Relaxed structures from a DFT study of Mo substituting for Si at the (113) twin boundary in C54 TiSi2

They can include metastable forms and reference structures, such as a clean host or a free molecule. Learned potentials proposed many of the starting structures, and made any amorphous part.

A slab (MoSi95Ti48), relaxed in r2SCAN with the first 20 atoms held:
144
Lattice="9.5151 0 0 3.6002 7.5218 0 0 0 40.75" pbc="T T F"
Si 5.832 3.123 18.405
Si 10.589 3.123 18.405
Si 4.633 6.003 18.535
Si 9.391 6.003 18.535
Ti 3.577 1.875 18.972
Ti 8.335 1.875 18.972
Si 1.158 0.936 19.682
Si 5.915 0.936 19.682
Ti 2.395 4.929 19.682
Ti 7.152 4.929 19.682
Si 4.847 6.037 20.796
Si 9.605 6.037 20.796
Si 2.337 2.722 20.983
Si 7.095 2.722 20.983
Si 7.171 7.128 21.169
Si 11.928 7.128 21.169
Ti 4.743 3.61 21.492
Ti 9.501 3.61 21.492
Ti 1.103 0.764 22.145
Ti 5.861 0.764 22.145
Si 3.892 1.448 6.438
Si 8.12 1.372 6.486
Si 5.92 4.716 6.647
Si 10.758 4.706 6.727
Si 5.949 0.24 7.075
Si 1.077 0.284 7.064
Ti 8.357 3.784 7.217
Ti 3.598 3.819 7.26
Ti 7.121 6.76 7.75
Ti 11.91 6.724 7.848
Si 5.927 2.615 7.91
Si 10.72 2.596 7.977
Si 4.767 5.641 8.584
Mo 9.355 5.705 8.618
Si 3.52 1.619 8.829
Si 8.358 1.56 8.879
Si 2.208 4.525 9.333
Si 7.127 4.44 9.367
Ti 1.217 0.445 9.648
Ti 5.982 0.498 9.686
Ti 4.792 3.349 10.196
Ti 9.533 3.338 10.233
Si 7.259 6.792 10.334
Si 11.935 6.792 10.404
Si 2.426 2.214 11.016
Si 7.206 2.23 11.034
Si 4.732 5.711 11.151
Si 9.566 5.72 11.21
Si 4.729 1.107 11.784
Si 9.493 1.116 11.774
Ti 2.418 4.563 11.963
Ti 7.149 4.578 11.955
Ti 5.997 7.464 12.513
Ti 10.754 7.499 12.569
Si 4.804 3.42 12.76
Si 9.563 3.429 12.78
Si 3.642 6.331 13.335
Si 8.402 6.332 13.328
Si 2.357 2.309 13.527
Si 7.12 2.334 13.54
Si 5.943 5.213 14.086
Si 10.71 5.226 14.096
Ti 4.771 1.164 14.317
Ti 9.522 1.166 14.317
Ti 3.586 4.076 14.914
Ti 8.349 4.088 14.922
Si 2.42 0.011 15.082
Si 7.179 0.014 15.108
Si 5.988 2.918 15.719
Si 10.747 2.914 15.716
Si 3.562 6.445 15.857
Si 8.315 6.455 15.863
Si 3.536 1.813 16.437
Si 8.296 1.817 16.441
Ti 5.987 5.265 16.627
Ti 10.745 5.261 16.631
Ti 1.189 0.712 17.24
Ti 5.946 0.716 17.248
Si 3.606 4.072 17.486
Si 8.361 4.076 17.489
Si 7.145 7.067 18.023
Si 11.902 7.066 18.027
Si 2.359 4.873 22.313
Si 7.116 4.873 22.313
Si 3.531 1.902 22.947
Si 8.288 1.903 22.947
Si 4.797 5.929 23.193
Si 9.555 5.929 23.193
Si 5.938 3.076 23.69
Si 10.696 3.077 23.69
Ti 7.149 7.059 23.85
Ti 11.906 7.059 23.85
Ti 3.537 4.167 24.487
Ti 8.294 4.167 24.487
Si 1.135 0.722 24.682
Si 5.892 0.722 24.682
Si 5.936 5.322 25.295
Si 10.693 5.322 25.295
Si 3.59 1.814 25.456
Si 8.347 1.814 25.456
Si 3.602 6.434 26.025
Si 8.36 6.434 26.025
Ti 5.945 2.955 26.239
Ti 10.703 2.955 26.239
Ti 2.354 0.064 26.827
Ti 7.111 0.064 26.827
Si 3.538 4.114 27.023
Si 8.295 4.114 27.023
Si 4.709 1.212 27.62
Si 9.466 1.212 27.62
Si 5.957 5.233 27.771
Si 10.714 5.233 27.771
Si 2.409 2.306 28.387
Si 7.166 2.306 28.387
Ti 3.584 6.381 28.567
Ti 8.342 6.381 28.567
Ti 4.761 3.463 29.155
Ti 9.519 3.463 29.155
Si 5.947 7.506 29.391
Si 10.704 7.506 29.391
Si 2.344 4.604 29.873
Si 7.101 4.604 29.873
Si 4.793 1.082 30.144
Si 9.55 1.082 30.144
Si 4.757 5.743 30.722
Si 9.514 5.743 30.722
Ti 2.426 2.244 30.959
Ti 7.183 2.244 30.959
Ti 7.084 6.91 31.614
Ti 11.842 6.91 31.614
Si 4.835 3.435 31.695
Si 9.593 3.435 31.695
Si 2.54 4.462 32.239
Si 7.298 4.462 32.239
Si 1.028 0.503 32.33
Si 5.786 0.503 32.331
Si 3.875 1.883 33.248
Si 8.632 1.883 33.248
Ti 4.719 5.645 33.245
Ti 9.477 5.645 33.245
Ti 1.47 2.78 33.714
Ti 6.228 2.78 33.714
Si 7.047 5.505 34.253
Si 11.805 5.505 34.253
